Calculated properties

| Crystal | Space group | Case | Method | Volume per atom [Å^3/atom] |
|---|---|---|---|---|
| Ga4PAsSb2 | Pmm2, no. 25 | +1.5% uniaxial strain along [010] | vdW-DF3-opt2 | 26 |
| Ba3SrZn4In4 | Pm, no. 6 | - | GGA-PBEsol | 27 |